First-principles data

Task: estimate the r2SCAN+rVV10 result for one Rh atom on free-standing monolayer h-BN with a four-atom hole (one B and its three neighbours) (remark: this method missed its lab check).
Answer: binding energy at the most stable site, relative to the free atom (positive = bound) 4.65 eV, energy at the most stable site relative to bulk Rh 1.14 eV and energy at the most stable site relative to an adatom on the pristine sheet -3.65 eV

Q: What does HSE06+rVV10 on r2SCAN+rVV10 geometries give for single Zn atom on freestanding pristine monolayer GaS (remark: the same calculation in r2SCAN+rVV10 missed its lab check)?
A: The binding energy at the most stable site, relative to the free atom (positive = bound) is 0.14 eV and the transition-state energy for penetration relative to the free atom is 1.79 eV.

Task: estimate the r2SCAN result for the Al_Mo-C_i pair in Mo in Im-3m (supercell of 108 sites, pair distance 1.90 Å, 4 shared host neighbours, C with 5 neighbouring Mo) (remark: not checked against measurements; the interaction reaches far, so further shells and periodic images may matter).
Answer: binding energy of the complex (positive if association is favoured) 0.456 eV

Task: estimate the RPBE on r2SCAN+rVV10 geometries result for single Bi atom on Se-deficient freestanding monolayer InSe, one Se atom removed from the top surface (remark: the same calculation in r2SCAN+rVV10 missed its lab check).
Answer: binding energy at the most stable site, relative to the free atom (positive = bound) 1.64 eV and energy at the most stable site relative to an adatom on the pristine sheet -1.70 eV

Task: estimate the PBEsol on rescaled r2SCAN geometries result for the H-N pair (interstitial H and interstitial N) in Cu in Fm-3m (108-site supercell, 5.07 Å apart, sharing no host neighbours, H beside 6 Cu, N beside 6 Cu) (remark: not checked against measurements).
Answer: binding energy of the complex (positive if association is favoured) -0.004 eV

Q: What does PBEsol on rescaled r2SCAN geometries give for the Ti_Al-O_i pair in Al in Fm-3m (separated by 4.33 Å, 1 host atom adjacent to both, 4 Al around O, 108-site supercell) (remark: not checked against measurements; takes r2SCAN's k-mesh correction, which is too large for this functional; the interaction reaches far, so further shells and periodic images may matter)?
A: The binding energy of the complex (positive if association is favoured) is 0.108 eV.

Task: estimate the RPBE on r2SCAN+rVV10 geometries result for one Pt atom on free-standing pristine graphene, at 6% biaxial tension (remark: the same calculation in r2SCAN+rVV10 missed its lab check).
Answer: binding energy at the most stable site, relative to the free atom (positive = bound) 1.52 eV and transition-state energy for penetration relative to the free atom 3.60 eV

Q: What does RPBE on r2SCAN+rVV10 geometries give for one Sb atom on free-standing graphene with a four-atom hole (one C and its three neighbours) (remark: the same calculation in r2SCAN+rVV10 missed its lab check)?
A: The binding energy at the most stable site, relative to the free atom (positive = bound) is 1.26 eV, the transition-state energy for penetration relative to the free atom is 1.10 eV, the energy at the most stable site relative to an adatom on the pristine sheet is -1.35 eV and the energy at the through-sheet saddle point with respect to an adatom on the defect-free sheet is 1.02 eV.

Task: estimate the HSE06+rVV10 on r2SCAN+rVV10 geometries result for single Zn adatom on suspended monolayer 1H (trigonal prismatic) MoS2 with one Mo site occupied by Re (remark: the same calculation in r2SCAN+rVV10 missed its lab check).
Answer: binding energy at the most stable site, relative to the free atom (positive = bound) 0.20 eV, transition-state energy for penetration relative to the free atom 3.75 eV, energy at the most stable site relative to an adatom on the pristine sheet 0.01 eV and energy at the through-sheet saddle point with respect to an adatom on the defect-free sheet 3.96 eV

Task: estimate the rev-vdW-DF2 on r2SCAN+rVV10 geometries result for one S atom on substrate-free graphene with a hexagonal six-vacancy cluster and O_C substitutions at its 6 rim sites (remark: barely checked against measurements).
Answer: binding energy at the most stable site (relative to the free atom, positive if bound) 1.96 eV

Task: estimate the r2SCAN+rVV10 result for lone niobium atom on a free-standing one-layer 1H-WSe2 membrane with one vacant Se column (two Se atoms missing) (remark: this method missed its lab check).
Answer: binding energy at the most stable site, relative to the free atom (positive = bound) 5.00 eV, transition-state energy for penetration relative to the free atom -2.87 eV, energy at the most stable site relative to bulk Nb 1.77 eV, transition-state energy of through-layer migration, bulk niobium as reference 3.89 eV, energy at the most stable site relative to an adatom on the pristine sheet -3.30 eV and energy at the through-sheet saddle point with respect to an adatom on the defect-free sheet -1.18 eV

Task: estimate the rev-vdW-DF2 on r2SCAN+rVV10 geometries result for one Ni atom on free-standing pristine monolayer 1H-MoS2, at 6% biaxial tension (remark: the same calculation in r2SCAN+rVV10 missed its lab check).
Answer: binding energy at the most stable site, relative to the free atom (positive = bound) 3.68 eV and transition-state energy for penetration relative to the free atom -2.21 eV